First-principles data

perovskite lanthanum tungsten nitride
functional: DFT (r2SCAN)
net spin moment: 0.0 μ_B/atom

nickel orthosilicate olivine
functional: hybrid DFT (HSE06)
net spin moment: 0.0 μ_B/atom

DyMg5Sb4 [P-3m1]
functional: DFT (r2SCAN)
remark: 4f moments left out
net spin moment: 0.0 μ_B/atom

ZrMnGe [#189]
functional: DFT (PBEsol)
net spin moment: 0.8 μ_B/atom

KRhCd3 [#74]
functional: r2SCAN+rVV10
net spin moment: 0.0 μ_B/atom

ordered AgGa0.875Al0.125O2 [#166]
functional: hybrid DFT (HSE06)
net spin moment: 0.0 μ_B/atom

Pb2Ti3O8 [#12]
functional: DFT (r2SCAN)
net spin moment: 0.0 μ_B/atom

LaY2Pt9 [R-3m]
functional: DFT (r2SCAN)
net spin moment: 0.0 μ_B/atom